TiCoMoAl [F-43m] by LDA (VWN) => total magnetic moment per atom 0.6 μB/atom
Ni [Fm-3m] by DFT (r2SCAN) => total magnetic moment per atom 0.7 μB/atom; vs experiment: saturation moment per atom 0.606 μB (extrapolated to 0 K)
Suzuki-type Na6MnCl8, uniaxial [110] strain of +3%, laterally clamped by DFT-PBEsol => total magnetic moment per atom 0.3 μB/atom
CoSO4F [No. 15] by DFT (r2SCAN) => total magnetic moment per atom 0.0 μB/atom
KV6O15F [No. 38] by PBE+U => total magnetic moment per atom 0.0 μB/atom
NiCu [No. 187] by DFT-PBE (remark: doubtful) => total magnetic moment per atom 0.1 μB/atom
MnFeCoNi5 [No. 123], keeping the MnFePtNi5 lattice by DFT (r2SCAN) (remark: doubtful) => total magnetic moment per atom 1.5 μB/atom
CuAgCr2Ti2S8 [Imm2], +2% uniaxial strain along [100] by DFT (r2SCAN) => total magnetic moment per atom 0.4 μB/atom